{"compound": "BN on the Al/Ir-terminated (110) surface of IrAl", "method": "rev-vdW-DF2", "nearest-neighbour B_ads–Ir_surf distance [Å]": 2.01, "nearest-neighbour B_ads–Al_surf distance [Å]": 2.23, "nearest-neighbour N_ads–Al_surf distance [Å]": 2.13, "nearest-neighbour N_ads–Ir_surf distance [Å]": 2.14, "B-N bond length of the adsorbed species [Å]": 1.33}
{"compound": "atomic B adsorbed on Ir(211)", "method": "rev-vdW-DF2", "nearest-neighbour B_ads–Ir_surf distance [Å]": 2.09}